Compound; Space group; Theory; Result
K3Ti2Br9; P21, monoclinic; HSE; theoretical least direct gap 2.57 eV
Ca2CuZn2P3; P63/mmc, hexagonal; HSE; "theoretical least direct gap 1.28 eV; theoretical band gap with spin-orbit coupling 0.86 eV"
Cs3FeBr5; I4/mcm, tetragonal; HSE; theoretical least direct gap 3.51 eV
ordered Sr0.5Ca0.5In2O4; R3m, rhombohedral; HSE; "theoretical least direct gap 2.24 eV; theoretical band gap with spin-orbit coupling 2.22 eV"
Li7NpSe6; R3, rhombohedral; r²SCAN; "theoretical least direct gap 0.79 eV; theoretical band gap with spin-orbit coupling 0.43 eV"
KCaBiF6; P-6, hexagonal; HSE; "theoretical least direct gap 7.05 eV; theoretical band gap with spin-orbit coupling 5.70 eV; theoretical least direct gap with spin-orbit coupling 5.83 eV"
Ra2ScO3F; I4mm, tetragonal; HSE; "theoretical least direct gap 5.12 eV; theoretical band gap with spin-orbit coupling 4.87 eV; theoretical least direct gap with spin-orbit coupling 5.04 eV"
Rb2KRhH6; Fm-3m; HSE; "theoretical least direct gap 4.46 eV; theoretical band gap with spin-orbit coupling 4.30 eV; theoretical least direct gap with spin-orbit coupling 4.34 eV"